Computed values

formula & symmetry & theory & net magnetic moment μ [μ_B/atom] \\
\hline
SiS2 & P21/c & r²SCAN+rVV10 & 0.00 \\
ZrAl3-type TlPd$_3$ & I4/mmm & r²SCAN & 0.00 \\
GaCoTh & C2/m & r²SCAN & 0.00 \\
Ac$_3$CsSbAsTe$_2$ & P2/m & r²SCAN+rVV10 & 0.00 \\